First-principles data

Calculations on α-LiFeO2-type LiInO2 with r2SCAN yield a unit-cell parameter a of 4.333 Å, a c-axis length of 9.291 Å, a ρ of 5.854 g/cm3 and a mean nearest-neighbour distance of 2.171 Å. Experimentally, it has a = 4.316, c = 9.347 Å (tetragonal, α-LiFeO2 type, X-ray diffraction).